DFT results

With GGA-PBEsol, we obtain for a neutral Ni vacancy in CoNi2Ga6 (P-3m1) (36-atom cell) a density of states within about 0.4 eV of the Fermi level of 0.509 states/eV per atom.
Calculations on Sr2Rh4AgSb3 (P-4m2) with GGA-PBEsol yield a density of states within about 0.4 eV of the Fermi level of 0.613 states/eV per atom.
With DFT-LDA, we obtain for a Bi-on-Ni substitution in B2 NiAl (1 out of 16) a density of states within about 0.4 eV of the Fermi level of 0.360 states/eV per atom.
Calculations on NiAs-type ScTe with HISS yield a density of states within about 0.4 eV of the Fermi level of 0.431 states/eV per atom.
With r2SCAN meta-GGA, we obtain for an Au-on-Pd substitution (next to 4 La and 8 Pd) in intermetallic LaPd6Bi (P4/mmm, #123) (1 out of 24) a density of states within about 0.4 eV of the Fermi level of 0.352 states/eV per atom.
Calculations on a neutral Al monovacancy (next to 9 Al, 1 Fe and 1 Mn) in intermetallic MnFeAl12 (Amm2, #38) (28-atom host supercell) with r2SCAN meta-GGA yield a density of states within about 0.4 eV of the Fermi level of 0.347 states/eV per atom.
With DFT-LDA, we obtain for A15 Cr3Ge a density of states within about 0.4 eV of the Fermi level of 0.771 states/eV per atom.
With GGA-PBEsol, we obtain for a Ge-on-Si substitution in calcium iridium silicide (CaIr2Si) (I41/amd, #141) (1 out of 8) a density of states within about 0.4 eV of the Fermi level of 0.472 states/eV per atom.
Calculations on Ru8PbB9 (R3m) (far pair) with WC yield a density of states within about 0.4 eV of the Fermi level of 0.319 states/eV per atom.
With r2SCAN+SOC, we obtain for the neutral H interstitial in potassium sodium cadmium fluoride (K2NaCdF6) (I4/m, #87) (30-atom host supercell) (remark: doubtful: the average over energy may be far from the value at the Fermi level itself, and can even change the other way) a density of states within about 0.4 eV of the Fermi level of 0.423 states/eV per atom.
With v2-sregTM, we obtain for the neutral O interstitial in Ga6N5As (Cm, #8) (24-atom host supercell) a density of states within about 0.4 eV of the Fermi level of 0.029 states/eV per atom.
With HISS, we obtain for a Sn-on-Ru substitution in ruthenium copper oxide (Ru4Cu3O12) (Im-3, #204) (12.5% Sn doping) a density of states within about 0.4 eV of the Fermi level of 0.020 states/eV per atom.
With r2SCAN meta-GGA, we obtain for vanadium molybdenum nitride (V3Mo5N8) (P-3m1, #164) a density of states within about 0.4 eV of the Fermi level of 0.476 states/eV per atom.
With rVV10, we obtain for an Al-on-vanadium substitution (site 1 of 2) in tantalum tungsten vanadium sulfide (TaWV2S8) (Pmm2, #25) (1 out of 4) a density of states within about 0.4 eV of the Fermi level of 0.544 states/eV per atom, a spin polarisation near the Fermi level of 1.17 % and a largest spin moment on one atom of 0.186 μB.
Calculations on neutral Sn on the Se site (site 2 of 3) in TaSn4S7Se3 (P3m1, #156) (45-atom host supercell) with rVV10 yield a density of states within about 0.4 eV of the Fermi level of 0.282 states/eV per atom.
Calculations on a Mo-on-Nb substitution in vanadium tantalum niobium carbide (VTa2NbC4) (R-3m, #166) (1 out of 4) with r2SCAN+rVV10 yield a density of states within about 0.4 eV of the Fermi level of 0.367 states/eV per atom.
Calculations on a Lu-on-Sc substitution in scandium copper silicide (ScCu6Si2) (P4/mmm, #123) (1 out of 4) with HISS yield a density of states within about 0.4 eV of the Fermi level of 0.253 states/eV per atom.
With HSE06 hybrid DFT, we obtain for a N-on-O substitution (next to 2 W) in tungsten titanium oxide (WTiO4) (Pmc21, #26) (1 out of 16) a density of states within about 0.4 eV of the Fermi level of 0.118 states/eV per atom.
Calculations on Ni substituting for Si in Hf5Si3 (P63/mcm) (1 in 12) with GGA-PBEsol yield a density of states within about 0.4 eV of the Fermi level of 0.566 states/eV per atom.
With HLE17, we obtain for Hf substituting for Sc (next to 4 Cu, 7 Ga and 4 Sc) in Sc3Cu2Ga3 (Cmcm) (1 in 18) a density of states within about 0.4 eV of the Fermi level of 0.792 states/eV per atom.
Calculations on ZrPd14In (P4/mmm) with r2SCAN meta-GGA yield a density of states within about 0.4 eV of the Fermi level of 0.974 states/eV per atom.
With HSE06 hybrid DFT, we obtain for a Sn-on-Al substitution in B20 PdAl (1 out of 16) a density of states within about 0.4 eV of the Fermi level of 0.182 states/eV per atom.
With GGA-PBEsol, we obtain for Hg substituting for Ga in InGaS2 (I4/mcm) (1 in 8) a density of states within about 0.4 eV of the Fermi level of 0.189 states/eV per atom.
Calculations on a neutral O interstitial in Li3Tl (Fm-3m) (32-atom cell) with r2SCAN meta-GGA yield a density of states within about 0.4 eV of the Fermi level of 0.338 states/eV per atom.